- inverse spinel Ga$_2$MgO$_4$ (space group #74), Ce replacing Mg: r²SCAN with HSE06 band edges (remark: further charges may be stable) unpaired electrons (charge +2) 0.00, unpaired electrons (charge +1) 1